Simulation summary

Formula	Symmetry	Theory	Remark	Total magnetic moment per atom [Bohr magnetons per atom]
Li₃SrCo₂P₃	P4mm	r²SCAN	the magnetic order is undecided	0.1
Zn₂I₃Cl	P222₁	r2SCAN+rVV10	-	0.0